LiNiP (P4/nmm), on the lattice of RhNiP by vdW-DF3-opt1 -> electronic density of states near the Fermi level (within about 0.2 eV) 0.670 states/eV per atom
monoclinic Ca₄BaTe₅ (No. 12) by AM05 (remark: doubtful: it includes the strain energy of another functional's geometry) -> E_f -1.63 eV atom⁻¹
orthorhombic TaVO₄ (No. 22) by PBEsol+DMFT (remark: not the ground state) -> maximum long-time d-shell magnetic moment in the paramagnetic phase 1.945 μB, maximum equal-time d-shell moment 2.158 μB
tetragonal In₄PdNi (No. 123) by rev-vdW-DF2 (remark: doubtful: it includes the strain energy of another functional's geometry) -> E_f -0.25 eV atom⁻¹
monoclinic GaInAg₂Se₂Te₂ (No. 5), biaxial ε_∥ = +2%, (001) plane by HSE06 -> computed E_g 1.02 eV
ZrTiGe2Te2 (P4mm) by HSE06 -> Hill-averaged shear modulus G_H 70.42 GPa, aggregate Young's modulus Y (VRH) 171.2 GPa, c11 184.5 GPa, c12 68.98 GPa, c13 57.92 GPa, c33 165.9 GPa
tetragonal ZnHg₂CdTe₄ (No. 115), biaxial ε_∥ = -2%, (110) plane by GAM -> computed E_g 0.00 eV
orthorhombic RuMo₂Nb (No. 40) by vdW-DF3-opt2 -> electronic density of states near the Fermi level (within about 0.2 eV) 0.961 states/eV per atom